MgMnS2 in Pbcn
functional: DFT (r2SCAN)
net magnetic moment μ: 0.00 μB/atom

La3PI3 in P-31m
functional: r2SCAN+rVV10
net magnetic moment μ: 0.00 μB/atom

LiBiCr2O6 in Imm2
functional: DFT (r2SCAN)
net magnetic moment μ: 0.40 μB/atom

BiInSe3 in R3m
functional: optB86b-vdW
net magnetic moment μ: 0.00 μB/atom

Lu7P3S6 in P-31m
functional: DFT (r2SCAN)
net magnetic moment μ: 0.00 μB/atom

Tb2PtGe2 in C2/m
functional: DFT (PBE)
remark: 4f moments left out
net magnetic moment μ: 0.00 μB/atom

spinel magnesium indium oxide in Fd-3m
functional: DFT (r2SCAN)
net magnetic moment μ: 0.00 μB/atom

LiNiMnO4 in Imma
functional: DFT (r2SCAN)
net magnetic moment μ: 0.14 μB/atom

PbCuO2Br in Cmcm
functional: r2SCANh
net magnetic moment μ: 0.00 μB/atom

InAlTe3 in C2/m
functional: vdW-DF3-opt2
net magnetic moment μ: 0.00 μB/atom

SrBiO2Cl in C2/m
functional: r2SCAN+rVV10
net magnetic moment μ: 0.00 μB/atom

Zr3O4TeS in P4mm
functional: r2SCAN+rVV10
net magnetic moment μ: 0.00 μB/atom

RbZn4As3 in P6_3/mmc
functional: r2SCAN+rVV10
net magnetic moment μ: 0.00 μB/atom

BiFeO3 in Cm
functional: r2SCAN+U
net magnetic moment μ: 0.00 μB/atom
observed: BiFeO3 (perovskite): saturation moment per atom 0.01 μB (in a saturating field, 5 K, weak ferromagnetism of canted antiferromagnet, epitaxial film, SQUID magnetometry)

CoFe2Se4 in P2_1/m
functional: DFT (r2SCAN)
remark: the magnetic order is undecided
net magnetic moment μ: 0.00 μB/atom

Fe3SbO4(AsO4)2 in P1
functional: r2SCAN+U
net magnetic moment μ: 0.00 μB/atom

LiThRhSn in F-43m
functional: DFT (r2SCAN)
net magnetic moment μ: 0.00 μB/atom

CdClF in P213
functional: BEEF-vdW
net magnetic moment μ: 0.00 μB/atom

praseodymium oxyselenide (Pr2O2Se) in P-3m1
functional: DFT (PBE)
remark: 4f moments left out
net magnetic moment μ: 0.00 μB/atom

La2MgSi2 in P4/mbm
functional: DFT (PBEsol)
net magnetic moment μ: 0.00 μB/atom

sulvanite-type Cu3NbTe4
functional: DFT (PBE)
net magnetic moment μ: 0.00 μB/atom

La5CuS4 in Cm
functional: DFT (r2SCAN)
net magnetic moment μ: 0.00 μB/atom

ordered Hg0.5Cd0.5Te in Pbam
functional: r2SCAN+rVV10
net magnetic moment μ: 0.00 μB/atom

LaAuGa2 in Cmcm
functional: r2SCAN+rVV10
net magnetic moment μ: 0.00 μB/atom